{"compound": "free-standing HfO2 slab (parent phase: cubic Fm-3m, orientation: (111), cation layers: 5)", "system": "F substituted for O at 2 F per O, 2 O replaced per 44 Å² on each face", "method": "r2SCAN+rVV10", "remark": "not checked against measurements; the film left that phase as it relaxed, and what it became depends on the search; the bare film was held to its symmetry", "total-energy change per oxygen atom of the bare film replaced by 2 F, with uptake of HF and release of H2O (exothermic if negative) [eV]": -2.462}
{"compound": "polar o-phase (Pca21) Hf0.5Zr0.5O2 (011) film with 8 layers of metal ions and vacuum on both sides", "system": "c as the polar axis, Hf and Zr alternating plane by plane, 37 Å² slab cell carrying 1 added Cl⁻ on its positive face and the same number of added H⁺ on its negative face", "method": "r2SCAN+rVV10", "remark": "not checked against measurements; the bare film is only metastable", "E_ads per charge pair put on the faces of the bare film by taking up HCl (negative if favourable) [eV]": -3.414}
{"compound": "polar o-phase (Pca21) ZrO2 (100) film with 6 layers of metal ions and vacuum on both sides", "system": "polarization along c, HCl adsorbed on both sides, 2 per side per 26 Å² surface cell", "method": "PBEsol on r2SCAN+rVV10 geometries", "remark": "not checked against measurements; the bare film is only metastable", "[E(slab + n HCl) − E(bare slab) − n E(HCl)]/n [eV]": -1.268}